Computed values

* YAl2N3 (space group P3m1): DFT (PBEsol) lowest optical phonon at the zone centre (negative if imaginary) 76.49 cm⁻¹, mean electronic relative permittivity 6.156, long-wavelength refractive index (mean over directions) 2.481, birefringence (extraordinary less ordinary index) -0.163
* MgCuGaAl3O8 (space group R3m): MACE-MPA-0 (machine-learned potential) lowest optical phonon at the zone centre (negative if imaginary) 149.2 cm⁻¹